Computed values

* MnO7Sr3Ti (space group I4mm): r2SCAN antiferromagnetic transition temperature 60 K, mean-field ordering temperature 172 K, Weiss temperature θW -221 K, width of the magnon spectrum 29 meV, maximum spin-wave velocity 12 km s⁻¹
* At8Fe3 (space group C2/m): r2SCAN antiferromagnetic transition temperature 185 K, mean-field ordering temperature 315 K, Weiss temperature θW -162 K, width of the magnon spectrum 55 meV, maximum spin-wave velocity 20 km s⁻¹, minimum spin-wave velocity 7.4 km s⁻¹
* Mg3PdSc4 (space group P4/mmm): r2SCAN antiferromagnetic transition temperature 63 K, maximum spin-wave velocity 18 km s⁻¹, minimum spin-wave velocity 9.2 km s⁻¹
* Al3Co4Sc (space group P4/mmm): r2SCAN (remark: The state that began with all its spins parallel has moments of quite other sizes, and lies 25 meV per spin above this order in r2SCAN, which is far less than in the model. So its spins don't follow the model, and none of these values can be relied on) antiferromagnetic transition temperature 194 K, mean-field ordering temperature 274 K, Weiss temperature θW -405 K, width of the magnon spectrum 546 meV, maximum spin-wave velocity 250 km s⁻¹
* Ca5Co2N6 (space group C2/c): r2SCAN antiferromagnetic transition temperature 97 K, mean-field ordering temperature 391 K, Weiss temperature θW -601 K, width of the magnon spectrum 51 meV, maximum spin-wave velocity 25 km s⁻¹, minimum spin-wave velocity 6.5 km s⁻¹
* IrMnTi4 (space group P4/mmm): r2SCAN antiferromagnetic transition temperature 378 K, maximum spin-wave velocity 26 km s⁻¹
* ScTi2 (space group Cmcm): r2SCAN (remark: The state that began with all its spins parallel has lost its moments, and lies 15 meV per spin above this order in r2SCAN, which is far less than parallel spins do in the model. So its spins don't follow the model, and none of these values can be relied on) antiferromagnetic transition temperature 215 K, mean-field ordering temperature 334 K
* In3Ti3Zr2 (space group Immm): r2SCAN antiferromagnetic transition temperature 136 K, mean-field ordering temperature 252 K, Weiss temperature θW -0.55 K, width of the magnon spectrum 244 meV